First-principles data

| formula | symmetry | case | functional | remark | result |
|---|---|---|---|---|---|
| NiCu$_{3}$ | Pmmn, No. 59 | (001) facet, 17.2 Å film | LDA | - | workfunction 5.15 eV |
| PuO | R-3m | neutral Pu vacancy, 28-atom cell | PBEsol | doubtful | mean density of states in a window of roughly ±0.4 eV centred on E$_{F}$ 1.975 states/eV per atom; spin polarization ratio near the Fermi energy 3.87 % |
| Mn$_{2}$Fe$_{4}$Co | R3m, No. 160 | (11$\bar{2}$0) facet, 4.9 Å film | r2SCAN | - | workfunction 3.98 eV |
| SrMgSc2Au4 | R-3m | Hf substituting for Sc, 1 in 8 | r2SCAN | - | cell parameter a 4.690 angstrom; unit-cell parameter c 27.58 angstrom; mean dopant–neighbour distance over the 7 closest atoms 2.818 angstrom; volume change per atom -0.009 % |
| CoPtNi3Al5 | P4mm | neutral Al vacancy (site 5 of 5), 40-atom cell | PBEsol+DMFT | - | max. long-lived d moment (PM state) 0.207 μB; maximum instantaneous local moment of a d shell 1.338 μB |
| Cu$_{2}$GeTe$_{3}$ | Cm, No. 8 | - | HSE12s | - | mean density of states in a window of roughly ±0.4 eV centred on E$_{F}$ 0.097 states/eV per atom |
| Li$_{3}$SmBi$_{2}$ | P$\bar{3}$m1, No. 164 | (10$\bar{1}$0) facet, 4.1 Å film | PBEsol+SOC | - | workfunction 3.22 eV |
| V2WSi6 | C222 | neutral V-on-Si antisite (10-fold site), 36-atom cell, from the pure elements | PET-OMat-S (machine-learned potential) | - | formation energy 1.19 eV |
| YPdAuIn | F$\bar{4}$3m, No. 216 | (110) facet, 7.2 Å film | r2SCAN+SOC | - | mean density of states in a window of roughly ±0.2 eV centred on E$_{F}$ 0.453 states/eV per atom |
| LiCa$_{3}$SbO$_{6}$ | R$\bar{3}$c, No. 167 | point defect $\mathrm{Ge_{Sb}}$, 1 in 4 | PBEsol | - | net spin magnetization integrated over the cell 1 μB; maximum spin magnetic moment on a single atom 0.100 μB |
| CsK4H5 | C2/m | (110) surface, 11.5 Å film | HSEsol | doubtful: it includes the strain energy of another functional's geometry | surface formation energy 0.30 J/m² |
| TiRh$_{5}$Ga$_{4}$ | P4/mmm, No. 123 | (110) facet, 4.2 Å film | r2SCAN | - | mean NN distance 2.588 angstrom; extent of the slab's atomic coordinates along the surface normal 2.280 angstrom; minimum nearest-neighbour distance 2.559 angstrom |